First-principles data

F8MgSb2, neutral fluorine vacancy defect (site 3 of 3) in a sheet, 33-site supercell, all Δμ = 0 relative to the elemental phases | DFT-PBEsol | energy of formation: 4.60 eV
S2Se4Zr3, neutral sulfur-on-selenium antisite (site 2 of 2) in a sheet, 27-site supercell, all Δμ = 0 relative to the elemental phases | rev-vdW-DF2 (remark: doubtful: it includes the strain energy of another functional's geometry) | energy of formation: -0.54 eV